Formula; Space group; Case; Functional; Result; observed
SrAlGeH; P3m1; -; PBEsol+D3(BJ); "computed maximum gap around the Fermi energy 0.631 eV; computed occupied-unoccupied gap 0.631 eV"; -
TiSn₃S₈; R3̄m; Sb_Sn, substitution level 1/6; r2SCAN meta-GGA; "computed maximum gap around the Fermi energy 0.263 eV; computed occupied-unoccupied gap 0.000 eV"; -
CdHgCa₂S₄; P3m1; P_S (next to 1 Ca and 3 Cd), with 6.25% phosphorus; WC; "computed maximum gap around the Fermi energy 0.448 eV; computed occupied-unoccupied gap 0.157 eV"; -
rock salt aluminum nitride; -; Si_Al, substitution level 1/27; HSE06 hybrid DFT; "computed maximum gap around the Fermi energy 4.224 eV; computed occupied-unoccupied gap 0.754 eV; total spin moment per cell 1 μ_B; maximum atom-resolved spin moment 0.334 μ_B"; undoped AlN (adamantine, P63mc): band gap 6.2 eV (300 K)